Computed values

[r2SCAN] PbHg3CdZn4Sn3O16 (#3): E_form = -1.25 eV per atom